rhombohedral Hf2BiKO6 (R3)
functional: HSE06
theoretical Eg: 4.9 eV

rhombohedral CIN (R3m), at 2 GPa
functional: DD-RSH-CAM
theoretical Eg: 6.8 eV

tetragonal LiIr4Ca2Si3 (P-4m2)
functional: PBEsol
theoretical Eg: 0.0 eV

wurtzite mercury sulfide (P6_3mc)
functional: HSEsol
theoretical Eg: 0.4 eV
observed: HgS (cinnabar (alpha), P3121): band gap 2.1 eV (direct)

tetragonal CuAg2SrF8 (I-4)
functional: LDA
theoretical Eg: 0.0 eV

monoclinic ZrCu2Sr2Se5 (C2/m), uniaxial strain ε = +3% along [010]
functional: GW (G₀W₀@r2SCAN)
theoretical Eg: 0.6 eV

monoclinic In2Ru8NbSc5 (P2/m)
functional: HSE06
theoretical Eg: 0.0 eV

cubic Mn6LuSe8 (Fm-3m)
functional: HSE06
remark: not the ground state
theoretical Eg: 0.0 eV